Computed values

A rhodium-for-aluminum substitution (Rh(Al)) in tetragonal Al3 Ru2 (space group I4/mmm, No. 139) (most stable of the symmetry-inequivalent sites) was studied in PBEsol on r2SCAN geometries (remark: not checked against measurements), where its solution energy of Rh relative to bulk Rh and bulk Al equals 1.75 eV.

A beryllium-for-titanium substitution (Be(Ti)) in orthorhombic Si2 Ti1 (space group Cmcm, No. 63) was studied in RPBE on r2SCAN geometries (remark: not checked against measurements), where its solution energy of Be relative to bulk Be and bulk Ti equals 3.59 eV.

Within optB86b-vdW on r2SCAN geometries, Ga on Zr's site in ZrN (space group Fm-3m) (rich limits set by the pure elements or spontaneous vacancies, ignoring other compounds) (remark: not checked against measurements) is found to have a solution energy of Ga under Zr-rich conditions, relative to bulk Ga of 4.21 eV and a solution energy of Ga under N-rich conditions, relative to bulk Ga of 1.40 eV.

Within PBEsol on r2SCAN geometries, a-SiO2 with one OH per six Si and one extra Ir atom (net charge +1, Fermi energy at midgap, cell average over ground-state sites) (remark: not checked against measurements; the glass is a bond-switching model; the glass settled further in some cells) is found to have an incorporation energy with respect to bulk Ir of 5.08 eV and an E_sol (ref. free Ir atom) of -3.29 eV.

Within r²SCAN, a niobium-for-titanium substitution (Nb(Ti)) in tetragonal N1 Ti2 (space group P4_2/mnm, No. 136) (remark: not checked against measurements) is found to have a solution energy of Nb relative to bulk Nb and bulk Ti of 0.71 eV.

The fluorine interstitial (F(i)) in hexagonal Re (space group P6_3/mmc, No. 194) (lowest-energy site, F coordinated by 4 Re, F from HF with H2 released) was studied in r²SCAN (remark: not checked against measurements), where its E_sol (no ZPE) equals 4.57 eV and its zero-point-corrected energy of solution ΔE_sol equals 4.56 eV.

Within RPBE on r2SCAN geometries, a palladium-for-nickel substitution (Pd(Ni)) in trigonal Al3 Ni2 (space group P-3m1, No. 164) (chemical potentials bounded by the elemental phases or spontaneous vacancy formation, competing compounds not considered) (remark: not checked against measurements) is found to have a solution energy of Pd under Ni-rich conditions, relative to bulk Pd of -0.20 eV and a solution energy of Pd under Al-rich conditions, relative to bulk Pd of -1.69 eV.

Within r²SCAN, a silicon-for-rhodium substitution (Si(Rh)) in cubic Al1 Rh1 (space group Pm-3m, No. 221) (chemical potentials bounded by the elemental phases or spontaneous vacancy formation, competing compounds not considered) (remark: not checked against measurements) is found to have a solution energy of Si under Rh-rich conditions, relative to bulk Si of 3.63 eV and a solution energy of Si under Al-rich conditions, relative to bulk Si of 1.85 eV.

One Br atom captured by the N monovacancy in cubic N1 W1 (space group Pm-3m, No. 221) (Br with 4 W and 8 N neighbors, including N vacancy formation, chemical potentials from gaseous Br2 for Br and the pure element for N) was studied in RPBE on rescaled r2SCAN geometries (remark: not checked against measurements; the small cell strains the trapped impurity, raising its energy), where its E_sol (no ZPE) equals 5.18 eV and its ΔE_sol (with r2SCAN ZPE correction) equals 5.22 eV.

Within optB86b-vdW on r2SCAN geometries, Sb on Ru's site in Ru (space group P63/mmc) (remark: not checked against measurements) is found to have a heat of solution of Sb from bulk antimony of 0.83 eV.

Within r²SCAN, the manganese interstitial (Mn(i)) in cubic C1 Hf1 (space group Fm-3m, No. 225) (remark: not checked against measurements) is found to have a heat of solution of Mn from bulk manganese of 6.47 eV.

A tin-for-silicon substitution (Sn(Si)) in orthorhombic Ir1 Si1 (space group Pnma, No. 62) was studied in optB86b-vdW on r2SCAN geometries (remark: not checked against measurements), where its solution energy of Sn relative to bulk Sn and bulk Si equals 1.37 eV.

Within RPBE on r2SCAN geometries, the palladium interstitial (Pd(i)) in orthorhombic Si1 Ti1 (space group Pnma, No. 62) (remark: not checked against measurements) is found to have a heat of solution of Pd from bulk palladium of 2.94 eV.

Within PBE0-D3(BJ) on r2SCAN+rVV10 geometries, one H2O molecule in Na2Si2O5 in the amorphous state (most stable site in a single supercell, center 0.79 Å from the nearest unperturbed host atom, shortest guest–host distance d(H–O) = 1.51 Å) (remark: not checked against measurements; a learned potential made the glass; bonds of the glass change; for the intact gas, which may also react with the glass) is found to have an insertion energy (from the gas phase, negative when bound) of -1.08 eV.

Within r²SCAN, interstitial B in amorphous ZrB2 (inserted into the largest voids, then relaxed, average over sites) (remark: not checked against measurements; a learned potential made the glass) is found to have an incorporation energy with respect to bulk B of -0.28 eV.

interstitial Hf in amorphous TiB2 (inserted into the largest voids, then relaxed, average over sites) was studied in r²SCAN (remark: not checked against measurements; a learned potential made the glass; the glass settled further at some sites), where its incorporation energy with respect to bulk Hf equals -1.12 eV.